Simulation summary

When ScIn₂AlO₆ (#146) is calculated with r²SCAN shifted to the HSE06 gap, the RI at 589 nm (polarization ⊥ c) is 2.02 and the real part of the refractive index for E ∥ c at 589 nm is 1.96.
We ran r²SCAN+rVV10 shifted to the HSE06 gap on SrCuTaS4 (P21/m) and found that its refractive index at 589 nm for light polarized along b is 2.39, its n (λ = 589 nm, E at 4° to c) is 2.46 and its refractive index at 589 nm for light polarized almost perpendicular to the bc plane is 2.74.
We ran r²SCAN+U shifted to the HSE06 gap on Ba₃ZnW₂O₉ (#5) and found that its refractive index at 589 nm for light polarized along b is 1.67, its n (λ = 589 nm, E at 39° to c) is 1.73 and its n(589 nm) at 38° from the a axis is 2.43.
We ran r²SCAN shifted to the HSE06 gap on Rb₃PdH₅ (#127) and found that its RI at 589 nm (polarization ⊥ c) is 1.80 and its real part of the refractive index for E ∥ c at 589 nm is 1.83.